[RPBE//r²SCAN+rVV10] Si(100)-(2×1):H with one H on each dimer atom, etch step (*Ge)(*Si)(*SiH)SiF + HF(g) → (*Ge)(*Si)SiF2 + *SiH2 (HF breaking the Si-Si dimer bond; Ge in place of one of the site's Si neighbours), cell area 1.18 nm² (remark: r2SCAN+rVV10 missed its lab check on barriers): activation energy from the adsorbed state = 1.48 eV, transition-state energy relative to the separated reactants = 1.42 eV, reverse reaction barrier = 2.39 eV
[r2SCAN] AlNi in #221, isolated [100] nanowire with a diameter of 0.91 nm, made, 16 atoms/cell, cell formula Al8Ni8: N_broken/N_bulk for bonds no longer than 2.97 Å in the ideal cut = 27 %, proportion of under-coordinated atoms in the unrelaxed, as-cut geometry = 75 %
[ωB97M-V/C-PCM//B3LYP-D4] aqueous-phase Ge–H bond breaking by the HF2⁻ ion in GeH(GeH3)2-H (a molecular model of germanium), reactants plus 2 explicit H2O, etchant conc. 1 M, direct non-adduct route (remark: this method missed its lab check; ωB97M-V's barriers for Ge and SiGe are far above those from measured etch rates): ΔG‡ at 25 °C (maximum rise in G from the reactants or any prior minimum) = 143.1 kJ mol⁻¹, log10 k (Eyring, per bond, k in s⁻¹, 25 °C, 1 M etchant) = -12.3
[LAK on r²SCAN geometries] SiGe (F-43m) with Ga on 3.7% of the Ge sites (8.7×10²⁰ cm⁻³), ordered alloy, periodic array of neutral dopants, at the undoped r2SCAN lattice, no spin-orbit coupling (remark: not checked against measurements): L-valley offset from the conduction band edge in the undoped material = 0.451 eV, doping-induced shift of the L valley relative to the conduction band edge = 0.005 eV
[r2SCAN] amorphous InGaZnO4 (cooled at 3 K/ps), Ga atom (bonded to 4 O; 2.70 Å from the defect) at interstitial H (charge +1; as a hydroxyl; nearest metals In at 2.6 Å, Zn at 2.6 Å, In at 2.6 Å, Ga at 2.7 Å and Zn at 2.9 Å) (remark: such values missed their lab check; a learned potential made the glass; includes a lasting rearrangement of the glass): ⁷¹Ga quadrupole coupling C_Q (eQV_zz/h) = 16.5 MHz, quadrupolar asymmetry = 0.78
[r²SCAN+rVV10] bare Ru(0001), MoCl5 adsorbed on a full inhibitor layer of trimethoxy(propyl)silane (bound by Si(nPr)(OMe)3 → SiC6H15O3* + ½ H2; 1.9 per nm²), less one molecule per cell,, 1.57 nm² cell: shortest Cl–Ru distance between the molecule and the surface (Cl in the molecule, Ru in the surface) = 2.40 Å, shortest Mo–Ru distance between the molecule and the surface (Mo in the molecule, Ru in the surface) = 2.48 Å, z-position of the precursor Mo relative to the top heavy atom of the undisturbed layer = -3.1 Å, q_Bader of the adsorbed molecule = -1.36 e
[r2SCAN] 4H-SiC in P63mc, interstitial W, net spin 0 μB at charge +4 and 1 μB at charge +3 (remark: an unsure charge correction; one charge would lose its carrier to a band; such barriers missed their lab check, and real ones can be far lower): classical hole-capture energy barrier from the crossing of the configuration-coordinate curves, initial charge +3 = 0.27 eV, Marcus activation energy for hole capture by the defect in charge state +3 = 0.27 eV
[r²SCAN+rVV10] amorphous-phase HfAl2O5, reaction Al-O + NH3 → Al-NH2 + H-O of one molecule with one Al-O bond, for cleavage of one 1.8 Å bond selected for a low transition-state energy, where the attacked Al has 4 O neighbors and the departing O has 3 Al neighbors, with angles of 120° and 131° to the bond at that O (remark: barely checked against measurements; a learned potential made the glass; other bonds change too; probably about 0.2 eV too low, to judge by coupled cluster on molecules; the search is unsure in glasses with a metal; includes the molecule's move from another atom, where it may react more easily): activation energy Ea from the lowest-energy pre-reaction state at the bond = 0.32 eV
[PW6B95-D3(BJ)//ωB97X-D3(BJ)] intermediate of the gas-phase ligand exchange Cu(Me-amd) + AlCl3 → CuCl + Al(Me-amd)Cl2, singlet, with both the old and the new bonds; Me-amd: N,N'-dimethylacetamidinate (remark: not checked against measurements): enthalpy relative to the separated reactants at 298 K = -300.2 kJ mol⁻¹
[rev-vdW-DF2] one Ir atom on a substrate-free 1H-TaS2 single layer with an isolated S vacancy in the upper atomic plane of S (remark: the same calculation in r2SCAN+rVV10 missed its lab check): binding energy at the global-minimum site with respect to the free atom, positive if bound = 6.93 eV, relative energy of the permeation transition state (reference: isolated atom) = -4.47 eV, energy at the most stable site relative to bulk Ir = 0.78 eV, energy of the penetration transition state referenced to bulk Ir = 3.25 eV, most favourable site energy, adatom on the perfect sheet taken as zero = -1.24 eV, energy difference between the penetration transition state and an adatom on the pristine sheet, positive if the transition state is higher = 1.22 eV
[r²SCAN+rVV10] monoclinic ZrO2, space group P21/c, doped with gallium (6.25% of cation sites) and containing 1.56% compensating oxygen vacancies, epitaxially strained to the (001) plane of the polar phase at -2% biaxial strain, in its own lowest-energy orientation, single Zr30Ga2O63 SQS: calculated density = 5.939 g cm⁻³, effective polar vibrational mode frequency = 358 cm-1
[r²SCAN with HSE06 band edges] α-quartz SiO2, C interstitial (C(i)) (remark: a lower state may be missing): zero-phonon line for electron capture in charge state +2 = 4.89 eV, E_rel (e⁻ capture at q = +2) = 2.14 eV, ⟨ħω⟩ (e⁻ capture, initial q = +2) = 126 meV, classical ΔEb for nonradiative electron capture at charge +2 = 0.89 eV, full width at half maximum of the emission band at room temperature for electron capture at charge +2 = 1.23 eV
[harmonic transition-state theory on optB88-vdW//rev-vdW-DF2] CH3CHCH2* → CH3CCH2* + H* on Co(0001) (remark: the same calculation in rev-vdW-DF2 missed its lab check on barriers): log10 kf(200 °C) in s⁻¹ = 8.0, log10 kf(300 °C) in s⁻¹ = 8.9, log10 kf(400 °C) in s⁻¹ = 9.5, log10 of the reverse rate coefficient in s⁻¹ per surface site at 300 °C, for unit coverages of the reacting species = 9.1, log10 of the reactive sticking probability at 300 °C = -0.1
[HSE06 on r²SCAN geometries] a-InGaO (In:Ga = 1:1), O atom (bonded to 2 In and 1 Ga; 2.60 Å from the defect) at an O vacancy holding one H (charge +1; as H on metal; the missing O was bonded to 2 In and 2 Ga; nearest metals In at 2.2 Å, Ga at 2.4 Å, Ga at 2.4 Å, In at 2.8 Å and Ga at 3.4 Å) (remark: such values missed their lab check; a learned potential made the glass): ¹⁷O C_Q = 5.92 MHz
[r²SCAN+rVV10] phosphosilicate glass (PSG) with P:Si = 1:8 (Si32P4O74 model), reaction P-O + H2O → P-OH + H-O of one molecule with one P-O bond, unreacted molecule beside a typical bond of length 1.57 Å, where the P under attack has 4 O neighbors and the departing O has 1 P and 1 Si, at 132° to the bond (remark: the glass is a bond-switching model): attacked-P Bader charge = 3.76 e, Bader charge on the leaving O atom = -1.59 e, q_Bader(O of the molecule) = -1.27 e, QTAIM charge of the transferred H atom = 0.66 e
[HSE06 ΔSCF on r²SCAN geometries] wurtzite ZnO, Zn-site Ga neighboring Zn-site Sn (Ga(Zn)–Sn(Zn)), charge +1, atom: Ga with 4 O at 1.84 to 1.87 Å, part of the defect (remark: such values missed their lab check, which had only other elements): Ga 2p core-level shift with respect to Ga_Zn in the +1 charge state = -0.22 eV